When the Sr7Bi3O2 (001) surface (I4/mmm) (terminated by SrBi over O) is calculated with r²SCAN+rVV10, the work function is 3.25 eV.
We ran DFT (r2SCAN) on the (110) surface of Bi2O2S (Pnnm) (ending in Bi over O) and found that its outer atoms move out from slab middle (Bi) is -0.45 Å.
We ran DFT (r2SCAN) on the (110) surface of spinel MgGa2O4 (Fd-3m) (ending in half a plane of Ga over O) and found that its surface energy is 1.70 J/m².
When the Nd2Ta2O7Cl2 (010) surface (C2/m) (terminated by Nd2Ta2O7Cl2 over Nd2Ta2O7Cl2, from the bulk band edges) is calculated with hybrid DFT (HSE06) (remark: 4f levels left out), the ionization energy is 7.32 eV.
We ran r²SCAN with HSE06 band edges on a substitutional Cl impurity at the O site (Cl(O)) in CaAs2O6 (P-31m) and found that its unpaired electrons (charge +1) is 0.00, its unpaired electrons (charge 0) is 1 and its unpaired electrons (charge -1) is 0.00.
We ran r²SCAN with HSE06 band edges on O vacancy in BaCa2Ti2O7 (I4/mmm) (site 4e at 0 0 0.3, in the growth that favours it most) (remark: further charges may be stable; The perfect crystal gains by a distortion that a defect or a carrier set off in another calculation, so it is probably unstable at 0 K, and these numbers are for the undistorted form) and found that its formation energy with Fermi level at valence band top (charge +2) is -6.48 eV, its formation energy with Fermi level at valence band top (charge +1) is -3.23 eV and its formation energy with Fermi level at valence band top (charge 0) is 0.02 eV.
When the As self-interstitial (As(i)) in zircon-type YAsO4 (I41/amd) is calculated with DD-RSH-CAM, the transition level above valence band (+5/+3) is 2.51 eV, the transition level below conduction band (+5/+3) is 5.65 eV, the transition level above valence band (+3/+2) is 3.96 eV, the transition level below conduction band (+3/+2) is 4.19 eV, the transition level above valence band (+2/+1) is 3.96 eV and the transition level below conduction band (+2/+1) is 4.19 eV.
We ran DFT (r2SCAN) on the neutral Pt vacancy (V(Pt)) in ZrPtGa (P-62c) (Wyckoff position 2b (0, 0, 0.25), in the Pt-rich limit) and found that its formation energy is 2.98 eV.